- ScTlS<sub>2</sub> in P6<sub>3</sub>/mmc, (11-20)-oriented surface, 3.7 Å thick layer: DFT-LDA EA 3.54 eV
- NaC in I41/acd, (110) surface, 12.0 Å film: PBE+D4 EA 1.65 eV
- ScAlN<sub>2</sub> in P3m1, (11-20)-oriented surface, 6.7 Å thick layer: HSE EA 1.84 eV
- Al<sub>3</sub>GaTe<sub>2</sub>SeS, free-standing 2D crystal: GGA-PBEsol EA 3.88 eV
- wurtzite SiGe in P63mc, (10-10) surface, 10.3 Å film, hydrogen-capped: PBE0@PBE EA 3.03 eV
- Bi<sub>3</sub>SbTe<sub>6</sub> in Cm, free-standing 2D crystal, 2 layers thick: r²SCAN+D4 (remark: doubtful) EA 4.27 eV
- K<sub>2</sub>ClBr in R-3m, (10-10)-oriented surface, 5.1 Å thick layer: DFT-LDA EA 1.89 eV
- AlB<sub>3</sub>N<sub>4</sub>, free-standing 2D crystal: LAK EA 1.39 eV
- Ga<sub>3</sub>AsSb<sub>2</sub> in Imm2, (010)-oriented surface, 19.0 Å thick layer: r²SCAN+D4 EA 4.18 eV
- SnGe in P6<sub>3</sub>mc, (10-10)-oriented surface, d<sub>slab</sub> = 7.4 Å, hydrogen termination: DFT-LDA EA 3.85 eV
- SnGeO<sub>4</sub> in Cmmm, (010)-oriented surface, 13.3 Å thick layer: GGA-PBEsol EA 6.69 eV
- SrPSe3, sheet: PBE+D3 EA 3.95 eV